DFT results

r2SCAN on PBEsol geometries run on CaAl₄ [#139], random vacancies on the Ca sublattice, defect-to-lattice-site ratio 6.0:100, corresponding to 30% of the calcium positions (remark: a cell changed shape, which a film might not allow) finished: rough share of the projected density of states at the Fermi level (on Ca) = 21 %, rough share of the projected density of states at the Fermi level (on Al) = 79 %
r2SCAN on PBEsol geometries run on NiSi [#62], platinum atoms randomly occupying nickel lattice sites, defect-to-lattice-site ratio 12.0:100, corresponding to 24% of the nickel positions finished: rough share of the projected density of states at the Fermi level (on Ni) = 67 %, rough share of the projected density of states at the Fermi level (on Si) = 20 %, rough share of the projected density of states at the Fermi level (on Pt) = 13 %
r2SCAN on PBEsol geometries run on Al₂Cu [#140], randomly distributed C interstitials, c = 2.9/100 per lattice site finished: rough share of the projected density of states at the Fermi level (on Cu) = 53 %, rough share of the projected density of states at the Fermi level (on Al) = 43 %, rough share of the projected density of states at the Fermi level (on C) = 4 %
r2SCAN on PBEsol geometries run on Ru [#194], randomly distributed C interstitials, c = 12.0/100 per lattice site finished: rough share of the projected density of states at the Fermi level (on Ru) = 99 %, rough share of the projected density of states at the Fermi level (on C) = 1 %
r2SCAN on PBEsol geometries run on NiSi2 [Fm-3m], randomly placed Ni vacancies, 12.1 per 100 lattice sites, or 36% of the Ni sites finished: rough share of the projected density of states at the Fermi level (on Ni) = 53 %, rough share of the projected density of states at the Fermi level (on Si) = 47 %
PBEsol run on amorphous CoAl, melt-quenched, begun with parallel moments (remark: a learned potential made the glass) finished: rough share of the projected density of states at the Fermi level (on Co) = 98 %, rough share of the projected density of states at the Fermi level (on Al) = 2 %
r2SCAN on PBEsol geometries run on TiSi2 [Fddd], randomly placed Ti vacancies, 11.9 per 100 lattice sites, or 36% of the Ti sites finished: rough share of the projected density of states at the Fermi level (on Ti) = 69 %, rough share of the projected density of states at the Fermi level (on Si) = 31 %
r2SCAN on PBEsol geometries run on HfN [#225], boron atoms randomly occupying nitrogen lattice sites, defect-to-lattice-site ratio 2.9:100, corresponding to 6% of the nitrogen positions finished: rough share of the projected density of states at the Fermi level (on Hf) = 83 %, rough share of the projected density of states at the Fermi level (on N) = 16 %, rough share of the projected density of states at the Fermi level (on B) = 1 %
r2SCAN on PBEsol geometries run on ZrN [#225], oxygen atoms randomly occupying nitrogen lattice sites, defect-to-lattice-site ratio 5.8:100, corresponding to 12% of the nitrogen positions finished: rough share of the projected density of states at the Fermi level (on Zr) = 83 %, rough share of the projected density of states at the Fermi level (on N) = 15 %, rough share of the projected density of states at the Fermi level (on O) = 2 %
r2SCAN on PBEsol geometries run on WSi₂ [#139], phosphorus atoms randomly occupying silicon lattice sites, defect-to-lattice-site ratio 3.2:100, corresponding to 5% of the silicon positions finished: rough share of the projected density of states at the Fermi level (on W) = 71 %, rough share of the projected density of states at the Fermi level (on Si) = 26 %, rough share of the projected density of states at the Fermi level (on P) = 3 %
r2SCAN on PBEsol geometries run on IrAl [Pm-3m], antisite disorder, long-range order parameter 0.00, where 1 is ordered and 0 random (remark: the lattice partly rebuilt itself on relaxing; a cell changed shape, which a film might not allow) finished: rough share of the projected density of states at the Fermi level (on Ir) = 96 %, rough share of the projected density of states at the Fermi level (on Al) = 4 %
r2SCAN on PBEsol geometries run on Al [#225], randomly distributed O interstitials, c = 5.8/100 per lattice site finished: rough share of the projected density of states at the Fermi level (on Al) = 95 %, rough share of the projected density of states at the Fermi level (on O) = 5 %
r2SCAN on PBEsol geometries run on IrSi [#62], random vacancies on the Si sublattice, defect-to-lattice-site ratio 3.0:100, corresponding to 6% of the silicon positions (remark: a cell changed shape, which a film might not allow) finished: rough share of the projected density of states at the Fermi level (on Si) = 8 %, rough share of the projected density of states at the Fermi level (on Ir) = 92 %
r2SCAN on PBEsol geometries run on TaC [Fm-3m], randomly placed N atoms on C sites, 2.9 per 100 lattice sites, or 6% of the C sites finished: rough share of the projected density of states at the Fermi level (on Ta) = 85 %, rough share of the projected density of states at the Fermi level (on C) = 14 %, rough share of the projected density of states at the Fermi level (on N) = 1 %
r2SCAN on PBEsol geometries run on MoSi₂ [#139], randomly distributed N interstitials, c = 12.2/100 per lattice site (remark: not fully relaxed) finished: rough share of the projected density of states at the Fermi level (on Mo) = 84 %, rough share of the projected density of states at the Fermi level (on Si) = 10 %, rough share of the projected density of states at the Fermi level (on N) = 5 %
r2SCAN on PBEsol geometries run on TaSi2 [P6222], randomly placed Si vacancies, 3.2 per 100 lattice sites, or 5% of the Si sites finished: rough share of the projected density of states at the Fermi level (on Ta) = 84 %, rough share of the projected density of states at the Fermi level (on Si) = 16 %
r2SCAN on PBEsol geometries run on CoSi₂ [#225], phosphorus atoms randomly occupying silicon lattice sites, defect-to-lattice-site ratio 2.9:100, corresponding to 4% of the silicon positions finished: rough share of the projected density of states at the Fermi level (on Co) = 78 %, rough share of the projected density of states at the Fermi level (on Si) = 21 %, rough share of the projected density of states at the Fermi level (on P) = 1 %
r2SCAN on PBEsol geometries run on amorphous solid Ta₃₆Al₂₄N₄₀, melt-quench model (remark: a learned potential made the glass) finished: rough share of the projected density of states at the Fermi level (on Ta) = 84 %, rough share of the projected density of states at the Fermi level (on Al) = 4 %, rough share of the projected density of states at the Fermi level (on N) = 11 %
r2SCAN on PBEsol geometries run on TiN [#225], aluminum atoms randomly occupying titanium lattice sites, defect-to-lattice-site ratio 12.0:100, corresponding to 24% of the titanium positions finished: rough share of the projected density of states at the Fermi level (on Ti) = 89 %, rough share of the projected density of states at the Fermi level (on N) = 11 %, rough share of the projected density of states at the Fermi level (on Al) = 0.0 %